DFT results

| Formula | Symmetry | Functional | Result |
|---|---|---|---|
| trigonal cesium rubidium cerium bromide CsRbCeBr6 | P-31c, no. 163 | r²SCAN+rVV10 | average volume of cesium atoms by Bader partitioning 39.5 Å^3; average volume of rubidium atoms by Bader partitioning 29.9 Å^3; average volume of cerium atoms by Bader partitioning 18.7 Å^3; average volume of bromine atoms by Bader partitioning 43.8 Å^3 |
| orthorhombic Y-Co-Zn compound Y3Co2Zn9 | Immm, no. 71 | r²SCAN | average volume of yttrium atoms by Bader partitioning 15.7 Å^3; average volume of cobalt atoms by Bader partitioning 16.1 Å^3; average volume of zinc atoms by Bader partitioning 17.6 Å^3 |
| tetragonal Fe-Pd-Zn compound FePd3Zn2 | P4/mmm, no. 123 | r²SCAN | average volume of iron atoms by Bader partitioning 11.2 Å^3; average volume of palladium atoms by Bader partitioning 16.6 Å^3; average volume of zinc atoms by Bader partitioning 11.2 Å^3 |
| trigonal strontium scandium ruthenium oxide Sr3ScRu2O9 | P-3m1, no. 164 | r²SCAN | average volume of strontium atoms by Bader partitioning 16.1 Å^3; average volume of scandium atoms by Bader partitioning 7.8 Å^3; average volume of ruthenium atoms by Bader partitioning 9.8 Å^3; average volume of oxygen atoms by Bader partitioning 12.5 Å^3 |
| tetragonal gold zinc antimonide Au3ZnSb2 | I4/mmm, no. 139 | r²SCAN | average volume of gold atoms by Bader partitioning 24.3 Å^3; average volume of zinc atoms by Bader partitioning 14.5 Å^3; average volume of antimony atoms by Bader partitioning 21.9 Å^3 |
| hexagonal Y-Ni-Ga compound YNi4Ga | P-6m2, no. 187 | r²SCAN | average volume of yttrium atoms by Bader partitioning 14.6 Å^3; average volume of nickel atoms by Bader partitioning 13.8 Å^3; average volume of gallium atoms by Bader partitioning 13.6 Å^3 |
| orthorhombic Mg-Zn-Al compound Mg2ZnAl | Amm2, no. 38 | r²SCAN | average volume of magnesium atoms by Bader partitioning 7.3 Å^3; average volume of zinc atoms by Bader partitioning 30.2 Å^3; average volume of aluminum atoms by Bader partitioning 29.8 Å^3 |
| orthorhombic gadolinium ruthenium boride GdRuB2 | Pnma, no. 62 | r²SCAN | average volume of gadolinium atoms by Bader partitioning 15.1 Å^3; average volume of ruthenium atoms by Bader partitioning 16.9 Å^3; average volume of boron atoms by Bader partitioning 9.2 Å^3 |
| orthorhombic palladium copper silicide PdCu14Si | Amm2, no. 38 | r²SCAN | average volume of palladium atoms by Bader partitioning 15.1 Å^3; average volume of copper atoms by Bader partitioning 11.4 Å^3; average volume of silicon atoms by Bader partitioning 12.8 Å^3 |
| triclinic C17H13FO2 | P-1, no. 2 | r²SCAN+rVV10 | average volume of carbon atoms by Bader partitioning 10.2 Å^3; average volume of hydrogen atoms by Bader partitioning 6.0 Å^3; average volume of oxygen atoms by Bader partitioning 14.8 Å^3; average volume of fluorine atoms by Bader partitioning 15.7 Å^3 |
| rhombohedral CuGePSe | R3m, no. 160 | r²SCAN | average volume of copper atoms by Bader partitioning 14.3 Å^3; average volume of germanium atoms by Bader partitioning 17.6 Å^3; average volume of phosphorus atoms by Bader partitioning 23.5 Å^3; average volume of selenium atoms by Bader partitioning 26.1 Å^3 |
| monoclinic Ba2CuO2I | P2_1/m, no. 11 | r²SCAN+rVV10 | average volume of barium atoms by Bader partitioning 28.0 Å^3; average volume of copper atoms by Bader partitioning 22.9 Å^3; average volume of oxygen atoms by Bader partitioning 17.2 Å^3; average volume of iodine atoms by Bader partitioning 54.0 Å^3 |
| triclinic thallium neptunium chloride Tl6NpCl12 | P-1, no. 2 | r²SCAN+U | average volume of thallium atoms by Bader partitioning 31.2 Å^3; average volume of neptunium atoms by Bader partitioning 18.5 Å^3; average volume of chlorine atoms by Bader partitioning 33.7 Å^3 |
| monoclinic Ti-Pd-Pt compound Ti4Pd2Pt3 | C2/m, no. 12 | r²SCAN | average volume of titanium atoms by Bader partitioning 9.9 Å^3; average volume of palladium atoms by Bader partitioning 17.8 Å^3; average volume of platinum atoms by Bader partitioning 21.3 Å^3 |
| AgAlF5 | Immm | r²SCAN | average volume of silver atoms by Bader partitioning 15.0 Å^3; average volume of aluminum atoms by Bader partitioning 3.0 Å^3; average volume of fluorine atoms by Bader partitioning 14.4 Å^3 |
| BeBr2 | Ibam | r²SCAN+rVV10 | average volume of beryllium atoms by Bader partitioning 2.1 Å^3; average volume of bromine atoms by Bader partitioning 38.2 Å^3 |
| monoclinic uranium tin fluoride USn2F8 | C2/m, no. 12 | r²SCAN+rVV10 | average volume of uranium atoms by Bader partitioning 15.9 Å^3; average volume of tin atoms by Bader partitioning 18.9 Å^3; average volume of fluorine atoms by Bader partitioning 13.0 Å^3 |
| tetragonal SrIrPdGaSn | P4/nmm, no. 129 | r²SCAN | average volume of strontium atoms by Bader partitioning 18.5 Å^3; average volume of iridium atoms by Bader partitioning 24.0 Å^3; average volume of palladium atoms by Bader partitioning 24.5 Å^3; average volume of gallium atoms by Bader partitioning 17.6 Å^3; average volume of tin atoms by Bader partitioning 20.8 Å^3 |
| RbAuPSeS2 | C2/m | r²SCAN+rVV10 | average volume of rubidium atoms by Bader partitioning 26.7 Å^3; average volume of gold atoms by Bader partitioning 27.6 Å^3; average volume of phosphorus atoms by Bader partitioning 12.6 Å^3; average volume of selenium atoms by Bader partitioning 34.8 Å^3; average volume of sulfur atoms by Bader partitioning 26.5 Å^3 |
| rhombohedral yttrium scandium telluride YScTe2 | R-3m, no. 166 | r²SCAN+rVV10 | average volume of yttrium atoms by Bader partitioning 17.1 Å^3; average volume of scandium atoms by Bader partitioning 12.8 Å^3; average volume of tellurium atoms by Bader partitioning 39.1 Å^3 |
| triclinic C8H16F4O2Te | P-1, no. 2 | r²SCAN+rVV10 | average volume of carbon atoms by Bader partitioning 8.2 Å^3; average volume of hydrogen atoms by Bader partitioning 6.5 Å^3; average volume of oxygen atoms by Bader partitioning 12.1 Å^3; average volume of tellurium atoms by Bader partitioning 14.5 Å^3; average volume of fluorine atoms by Bader partitioning 15.6 Å^3 |
| monoclinic PbCu(SO4)(OH)2 | P2_1/m, no. 11 | r²SCAN+U+rVV10 | average volume of lead atoms by Bader partitioning 22.2 Å^3; average volume of copper atoms by Bader partitioning 9.7 Å^3; average volume of hydrogen atoms by Bader partitioning 1.6 Å^3; average volume of sulfur atoms by Bader partitioning 3.4 Å^3; average volume of oxygen atoms by Bader partitioning 14.0 Å^3 |
| tetragonal lanthanum manganese platinum silicide La2MnPt3Si4 | P-4m2, no. 115 | r²SCAN | average volume of lanthanum atoms by Bader partitioning 20.2 Å^3; average volume of manganese atoms by Bader partitioning 13.4 Å^3; average volume of platinum atoms by Bader partitioning 24.2 Å^3; average volume of silicon atoms by Bader partitioning 14.2 Å^3 |
| TlNiInCl6 | P312 | r²SCAN+U+rVV10 | average volume of thallium atoms by Bader partitioning 33.1 Å^3; average volume of nickel atoms by Bader partitioning 10.2 Å^3; average volume of indium atoms by Bader partitioning 13.6 Å^3; average volume of chlorine atoms by Bader partitioning 30.2 Å^3 |